{"compound": "Si-for-Al substitution at the Σ5 (210)[001] symmetric tilt grain boundary in RuAl of CsCl type", "system": "one solute atom per 1.19 nm²", "method": "RPBE", "remark": "not checked against measurements", "minimum segregation energy over all sites, relative to a substitutional site in bulk RuAl (negative if bound) [eV]": -0.37}